* Sc6Se2S3(001) surface (C2/m, monoclinic), outermost layer half a layer of Se, subsurface 3 Sc: DFT-r2SCAN outward shift δz of outer Se atoms with respect to mid-slab 0.06 Å